compound; space group; system; functional; remark; result
gallium arsenide; -; Ta(Ga) defect, overall spin moment 0 μB when the defect charge is +2, 1 μB when it is +1; DD-r²SCAN + one-dimensional multiphonon theory with HSE06 coupling; "other routes probably dominate; such values missed their lab check badly, and real capture can be far faster"; σ_p (direct multiphonon, 300 K, q = +1) 7.3e-19 cm²
gallium nitride; -; H(i)–In(Ga), N↑ − N↓ equivalent to 1 μB at q = 0 and 0 μB at q = -1, higher-lying local minimum at q = 0; r²SCAN + one-dimensional multiphonon theory with HSE06 coupling; "one charge is never the lowest (negative U); the pair isn't bound at some charges; such values missed their lab check badly, and real capture can be far faster"; electron-capture cross section of the 0 charge state at 300 K, direct multiphonon process 4.7e-14 cm²
monoclinic gallium oxide; -; Pb(Ga) defect, Ga site type: 6 × O at mean 2.00 Å, spin polarization 0 μB at q = +1 and 1 μB at q = 0; r²SCAN + one-dimensional multiphonon theory with HSE06 coupling; "one charge is never the lowest (negative U); from an extrapolated curve; near or past the s-wave limit, so it only shows fast capture; such values missed their lab check badly, and real capture can be far faster"; electron-capture cross section of the +1 charge state at 300 K, direct multiphonon process 4.2e-13 cm²
monoclinic zirconia; No. 14; As(O) defect, 3-fold Zr-coordinated O site, mean distance 2.09 Å, total magnetic moment 0 μB for q = +1 and 1 μB for q = 0, metastable configuration for q = +1; DD-r²SCAN + one-dimensional multiphonon theory with HSE06 coupling; "it has rearranged away from the named sites; a lower electronic state was found; one charge is never the lowest (negative U); the carrier changes its orbital on the way; from an extrapolated curve; near or past the s-wave limit, so it only shows fast capture; such values missed their lab check badly, and real capture can be far faster"; electron-capture cross section of the +1 charge state at 300 K, direct multiphonon process 7.5e-14 cm²